Simulation summary

We ran HISS on near-interface Zn_Si in an a-SiO2/a-InGaZnO4 stack (4-coordinated site (all O) in amorphous SiO2, 1.0 Å away from interface 1) (remark: one site in one model; includes a wider rearrangement of the stack; involves a charge at which the stack's own anions bond to each other; not converged with the cell's size; the same calculation in HSE06 missed its lab check) and found that its transition level above valence band of amorphous InGaZnO4 (+2/+1) is 1.48 eV and its transition level above valence band of amorphous InGaZnO4 (+1/-2) is 2.07 eV.